r2SCAN+rVV10 predicts that ZnTiN2 in Pm has a volume per atom of 11.9 Å³ per atom.
r²SCAN predicts that Rb₄W₄O₁₃ in Cmcm, No. 63 has a volume per atom of 13.8 Å³ per atom.